We ran DFT-LDA on a neutral vacancy on the zinc sublattice (V(Zn)) (14-fold site) in Rh2AgZn3 in Cmmm, No. 65 (24-atom cell) and found that its density of states N(E) averaged over approximately EF ± 0.4 eV is 0.372 states/eV per atom.